cubic ZrFeRhGa (F-43m), +1.5% (001) biaxial strain, out-of-plane dimension fixed by HSEsol (remark: doubtful) → calculated smallest direct gap 0.707 eV
tetragonal ordered In0.8Al0.2N (I-4m2) by HSE → calculated smallest direct gap 1.072 eV, hole mass (harmonic mean over directions) 0.274 m_e